Simulation summary

We ran DFT (r2SCAN) on a neutral lanthanum vacancy (VLa) (12-fold site) in La2Pt3Zn2 (space group P21/m, No. 11) (28-atom cell) and found that its N(E) within ~0.4 eV of E_F is 0.414 states/eV per atom.
We ran DFT (PBEsol) on a neutral O vacancy (site 2 of 6) in Cd3B2O6 (space group P-1) (44-atom cell, from the pure elements) and found that its formation energy E_f is 4.62 eV.